DFT results

gas-phase dissociative electron attachment e⁻ + InMe(nBu) → InMe + nBu⁻; PBE0-D3(BJ)//ωB97X-D3(BJ) (remark: not checked against measurements); minimum energy thermochemically required for the reaction at 0 K: 1.09 eV
tetragonal SnO2 (P42/mnm) with 4.17% of the Sn atoms replaced by Nb (1.1×10²¹ cm⁻³), regularly spaced neutral dopants, constrained to the pristine r2SCAN cell, no SO coupling; TASK on r²SCAN geometries (remark: not checked against measurements; dopant states pin the Fermi level, so the carrier count is an estimate); Fermi level position above the CBM: 0.259 eV